When the reaction [CHO2]* + HfCl4 → Cl* + [CHO2]HfCl3 at a full inhibitor layer of HCOOH (bound by HCOOH + OH* → CHO2* + H2O; 4.1 per nm²) on a-SiO₂ with a surface OH coverage of 4.1 per nm² (A = 1.45 nm², P = 10 Pa) is calculated with transition-state theory on ωB97M-V//r2SCAN+rVV10 (remark: not checked against measurements; from a constrained structure, not a true saddle; one patch of a glass that a learned potential made; the slab has a lower form; with estimated vibrations), the Arrhenius activation energy referenced to the adsorbed state at 250 °C is 1.38 eV, the log10 of the rate constant from the adsorbed state in s⁻¹ at 250 °C is -0.2, the log10(k_rev/s⁻¹) at 250 °C is 4.7 and the base-10 logarithm of the reactive sticking coefficient, 250 °C is -4.7.